[vdW-DF-C09] monoclinic PbCO2Cl (C2/m), under biaxial strain of +1% in the (010) plane: energy relative to the unstrained cell = 1.024 meV/atom, mean in-plane stress, positive in tension = 1.009 GPa
[r2SCAN] monoclinic NbLa2KO6 (C2/m), under biaxial strain of +3% in the (010) plane: energy relative to the unstrained cell = 16.35 meV/atom, mean in-plane stress, positive in tension = 5.094 GPa
[PBEsol] trigonal AlGa2NP2 (P3m1), under biaxial strain of +3% in the (0001) plane: energy relative to the unstrained cell = 18.13 meV/atom, mean in-plane stress, positive in tension = 5.471 GPa
[PBEsol] Hg2Mg2Se3Te (P-4m2), +0.8% biaxial strain in the (100) plane: energy relative to the unstrained cell = 0.765 meV/atom, mean in-plane stress, positive in tension = 0.546 GPa